Calculated properties

r²SCAN predicts that tetragonal Cu2BaP2 (space group P4/nmm) has a lattice constant a of 4.290 Å, a lattice constant c of 9.910 Å, a density of 5.943 g/cm³, a mean distance to the nearest neighbour of 2.602 Å and a shortest distance between two atoms of 2.398 Å.
PBEsol predicts that a neutral Te vacancy (site 7 of 7) in Cd6ZnTe7 (space group R3m) (42-atom cell, from the pure elements) has a defect formation energy of 2.47 eV.
r2SCAN+D3(BJ) predicts that W3Se4STe (space group P1) has a mean electron mass of 0.65 m_e.
r²SCAN predicts that the (100) facet of tetragonal CuAgSr (space group I-4m2) (8.5 Å slab) has a surface energy of 0.81 J/m2.
HSE06 predicts that P substituting for Se in Cd3HgSe2Te2 (space group Cmm2) (1 in 8) has a calculated widest gap near the Fermi level of 0.857 eV and a calculated gap between filled and empty levels of 0.000 eV.
rVV10 gives monoclinic In6Al2Pd2Ce (space group C2/m) a density of states within about 0.4 eV of the Fermi level of 0.680 states/eV per atom, a spin polarisation near the Fermi level of 44.94 % and a largest spin moment on one atom of 0.927 μB.
r²SCAN predicts that cubic W4NbZr (space group F-43m) has a density of states within about 0.4 eV of the Fermi level of 0.527 states/eV per atom.
r²SCAN gives a neutral O vacancy in ZnBi2O6 (space group P-31m) (27-atom cell, from the pure elements) a defect formation energy of 0.64 eV.
MACE-MPA-0 (machine-learned potential) gives TaNbCN (space group P3m1) an elastic constant C44 of 61.21 GPa, a Poisson's ratio (Hill average) of 0.334, a longitudinal speed of sound in a polycrystal of 6.257 km/s, a transverse speed of sound in a polycrystal of 3.121 km/s and an elastic Debye temperature of 464.4 K.
r2SCAN+rVV10 predicts that Sb substituting for Bi (site 2 of 2) in BaBiO3 (space group R3) (1 in 8) has a calculated widest gap near the Fermi level of 2.051 eV and a calculated gap between filled and empty levels of 2.051 eV.
r²SCAN predicts that Zr4Pd4In2BiSb (space group I-4) has an energy of formation of -0.77 eV/atom.
optB86b-vdW predicts that a neutral Zn vacancy (site 1 of 3) in SrAg6Zn6 (space group C2/m) (26-atom cell) has a density of states within about 0.4 eV of the Fermi level of 0.346 states/eV per atom.
HSE06@PBE gives the (110) facet of antifluorite lithium sulphide (space group Fm-3m) (4.0 Å slab) an ionization energy of 5.95 eV.
r²SCAN predicts that Au substituting for Mg in Ba2MgMoO6 (space group Fm-3m) (1 in 4) (remark: doubtful: two programs disagree under PBEsol) has a mean distance from the doped site to its 6 nearest neighbours of 2.209 Å.
HISS predicts that the (100) facet of tetragonal VZnAgO4 (space group I-4) (10.1 Å slab) has a calculated band gap of 4.62 eV.
r²SCAN predicts that the (110) facet of cubic CoFeMnV (space group F-43m) (4.0 Å slab) (remark: doubtful) has a work function of 4.55 eV.
PBEsol gives Cs substituting for Ba in BaFeNiP2 (space group Imm2) (1 in 6) a substitution energy of 1.79 eV.
PBEsol gives the (100) surface of LaTiAlGe2 (space group I-4m2) (10.2 Å film) a work function of 4.00 eV.
HSE06 predicts that a slab cut parallel to the (100) plane of Cu8Au2Si (ca. 13 Å thick, in the ordered crystal's own setting, outermost Au sites occupied by Li) has a work function of 3.03 eV.
N12 predicts that neutral S_i in orthorhombic BSF (space group Amm2) (24-atom cell, μi = μi(pure element)) (remark: doubtful: it includes the strain energy of another functional's geometry) has a defect formation energy of 1.20 eV.
v2-sregTM predicts that tetragonal Ga5RhLa (space group P4/mmm) has a density of states within about 0.4 eV of the Fermi level of 0.344 states/eV per atom.
HSE06 predicts that a slab cut parallel to the (110) plane of ZnAuPdMg (about 13 Å thick, with platinum in place of the outermost gold) has a density of states within about 0.2 eV of the Fermi level of 0.297 states/eV per atom.
TASK predicts that the (101) facet of tetragonal Fe2BaSe4 (space group I4/m) (4.3 Å slab) (remark: not the ground state; doubtful) has a work function of 4.30 eV.
HSE06 gives Ca_Ti in Cr3Si-type PtTi3 (substituted fraction x = 1/24) a density of states within about 0.4 eV of the Fermi level of 0.787 states/eV per atom.